First-principles data

vdW-DF-cx gives La2Ni2Sn [P2/m] an electronic density of states near the Fermi level (within about 0.4 eV) of 0.802 states/eV per atom. Stillinger-Weber (force field) predicts that Cd9Se3Te5S [P31m] (middle pair) has an energy of the pair relative to the two isolated defects of -0.071 eV. EV93 gives trigonal TlSbTeO6 [#149] a CBM effective mass of 0.42 m_0. optB88-vdW gives Ru at the Fe position (RuFe) in monoclinic Y2Fe2CSn2 [#12] (1 out of 8) an electronic density of states near the Fermi level (within about 0.4 eV) of 0.604 states/eV per atom. r2SCAN predicts that Cd2SnPbAs2Sb2 [P1] has an average distance from Pb to its 4 nearest neighbors of 2.825 Å. PBEsol gives monoclinic La4Ag2As4SO [#8] (remark: doubtful: the cell and its end members may not have kept one structure) a mixing energy relative to La2AgAs2O and La2AgAs2S in the C2/m structure of 47.78 meV per atom. PBEsol predicts that tetragonal Rb5AuO2Te [#123] has an enthalpy of formation of -1.03 eV per atom. HSE03 predicts that a neutral Pt-on-Pd antisite defect (PtPd) in tetragonal Pt2PdAl [#127] (32 atoms/cell) has an electronic density of states near the Fermi level (within about 0.4 eV) of 0.494 states/eV per atom.